Computed values

## monoclinic hafnium dioxide, point defect Ta(Hf), charge -1, spin 1, about C1 symmetry, nucleus: Hf with 7 O at 2.04 to 2.26 Å, 3.39 Å from the atom with the most spin
PBEsol on HSE06 geometries results
remark: hardly checked against measurements for such a metal; the isotropic part lacks core polarization
isotropic ¹⁷⁷Hf hyperfine coupling a: 7.42 MHz
axial ¹⁷⁷Hf hyperfine coupling b (A∥ = a + 2b): -0.26 MHz